EuAg (Pnma) was studied in r²SCAN, where its L* equals 81, its a* equals 2, its b* value equals 5 and its CIE 1976 a,b chroma equals 6.
tetragonal CaIrSn (P4/nmm, #129) was studied in r²SCAN, where its average interband ε₂ between 800 and 2500 nm equals 14.
Y5Pt2Au (I4/mcm) was studied in r²SCAN, where its average volume per atom equals 24.8 Å³/atom.
Within r²SCAN, orthorhombic Y$_{4}$Pt$_{3}$Au (Pmm2, #25) is found to have a plasma energy of 4.46 eV, an rms band velocity at the Fermi level of 5.10 ×10⁵ m/s, an electrical resistivity times electron MFP of 13.9 ×10⁻¹⁶ Ω m², a minimum plasma frequency of 3.20 eV, a ħω_p (max) of 5.28 eV and a resistivity–mean free path product along the best axis of 10.2 ×10⁻¹⁶ Ω m².
Within r2SCAN+U, monoclinic Rb$_{3}$SrCe$_{2}$O$_{6}$ (C2/m, #12) is found to have an O 2p orbital occupancy per atom of 5.0 and a centre of gravity of the occupied O 2p states with respect to the Fermi energy of -3.33 eV.
hexagonal YBi (P6$_{3}$/mmc, #194) was studied in r2SCAN+rVV10, where its L* equals 70, its a* equals 0.00, its b* value equals -3 and its CIE 1976 a,b chroma equals 3.
Within r²SCAN, tetragonal Ca$_{2}$RhAuN (P4/mmm, #123) is found to have an average Bader charge of Ca of 1.42 e, an average Bader charge of Rh of -0.20 e, an average Bader charge of Au of -1.25 e and an average Bader charge of N of -1.39 e.
cubic TiMnNiAl (F-43m, #216) was studied in r²SCAN, where its d$_{NN}$(Mn–Al) equals 2.53 Å, its d$_{NN}$(Ni–Al) equals 2.53 Å and its d$_{NN}$(Ti–Mn) equals 2.53 Å.
orthorhombic BaMgF$_{4}$ (Cmc2$_{1}$, #36) was studied in r²SCAN, where its electron effective mass equals 0.55 mₑ.
Within HSE, monoclinic Li$_{2}$InPaBr$_{8}$ (P2/m, #10) is found to have a theoretical bandgap energy of 1.32 eV.
orthorhombic Nb$_{12}$CuSn$_{3}$ (Pmmm, #47) was studied in r²SCAN, where its average volume per atom equals 18.1 Å³/atom.
orthorhombic Ni$_{3}$Cu (Pmm2, #25) was studied in r²SCAN, where its elastic constant C$_{44}$ equals 60.8 GPa, its elastic constant C$_{55}$ equals 74.9 GPa and its elastic constant C$_{66}$ equals 62.7 GPa.